formula, space group, system, method, remark, result
BN, F-43m, "Bi on B's site, in the growth that favours it most, with chemical potentials relative to the elements of 0 eV for Bi and -1.6 eV for B", r²SCAN with HSE06 band edges, not converged with the cell's size; an unsure finite-size correction; not checked against measurements, "formation energy (charge +2, Fermi level at VBM) 10.12 eV"
rhombohedral LaAlO3, "R-3c, No. 167", "B_La defect, best-case growth conditions for incorporation, μ_B = -5.25 eV and μ_La = -8.14 eV with the elemental standard states as zero", r²SCAN with HSE06 band edges, a lower state may be missing; not checked against measurements, "formation energy (charge 0, Fermi level at VBM) 3.31 eV; defect formation energy at mid-gap 3.31 eV"